Simulation summary

SnS-type SiTe monolayer, uniform polarization reversal at fixed lattice, s is the path length over all atoms
functional: r²SCAN+rVV10
remark: not checked against measurements
metal off-centering along the armchair direction at s = 0.08 Å: 0.31 Å
metal off-centering along the armchair direction at s = 0.17 Å: 0.25 Å
metal off-centering along the armchair direction at s = 0.26 Å: 0.18 Å
metal off-centering along the armchair direction at s = 0.36 Å: 0.10 Å
metal off-centering along the armchair direction at s = 0.46 Å: 0.00 Å